Simulation summary

Formula; Space group; Functional; Unscreened plasma energy of free electrons [eV]; Least unscreened plasma energy over polarisations [eV]; Lowest plasmon [eV]; Plasmonic quality −ε1/ε2 at 633 nm; Sunlight absorbed by an opaque piece [%]; Daylight through a 10 nm film [%]
Pt7ZnSi2; I4/mmm, no. 139; r²SCAN; 3.99; 3.88; 19.81; 0.20; 36; 19